Computed values

cubic Fe-Co-Ga compound FeCo$_{2}$Ga (No. 225) (-1.5% uniaxial strain along [111]) was studied in DFT (r2SCAN), where its net magnetic moment equals 1.29 μB/atom. In experiments on unstrained FeCo2Ga (Fm-3m), the saturation moment per atom is 1.29 μB (at 4.2 or 5 K).